Computed values

tetragonal Bi₂Cu₂O₄Se₂Y in I4/mmm, DFT-r2SCAN optimised crystal structure
functional: r2SCAN
product ρλ of resistivity and mean free path (constant mean free path, along a): 32.5 ×10⁻¹⁶ Ω m²
product ρλ of resistivity and mean free path (constant mean free path, along c): 1290 ×10⁻¹⁶ Ω m²
product ρλ of resistivity and mean free path (constant mean free path, from the conductivity's mean over directions): 48.1 ×10⁻¹⁶ Ω m²

tetragonal HgPd₅Se in P4/mmm, DFT-r2SCAN optimised crystal structure
functional: HSE06
product ρλ of resistivity and mean free path (constant mean free path, along a): 28.5 ×10⁻¹⁶ Ω m²
product ρλ of resistivity and mean free path (constant mean free path, along c): 30.7 ×10⁻¹⁶ Ω m²
product ρλ of resistivity and mean free path (constant mean free path, from the conductivity's mean over directions): 29.2 ×10⁻¹⁶ Ω m²

CaNi4Sn2 in I4/mcm, r2SCAN structure
functional: r2SCAN
product ρλ of resistivity and mean free path (constant mean free path, along a): 21.4 ×10⁻¹⁶ Ω m²
product ρλ of resistivity and mean free path (constant mean free path, along c): 10.6 ×10⁻¹⁶ Ω m²
product ρλ of resistivity and mean free path (constant mean free path, from the conductivity's mean over directions): 16.0 ×10⁻¹⁶ Ω m²

tetragonal B₂CrTa₂ in P4/mbm, DFT-r2SCAN optimised crystal structure
functional: LAK
product ρλ of resistivity and mean free path (constant mean free path, along a): 33.0 ×10⁻¹⁶ Ω m²
product ρλ of resistivity and mean free path (constant mean free path, along c): 23.9 ×10⁻¹⁶ Ω m²
product ρλ of resistivity and mean free path (constant mean free path, from the conductivity's mean over directions): 29.3 ×10⁻¹⁶ Ω m²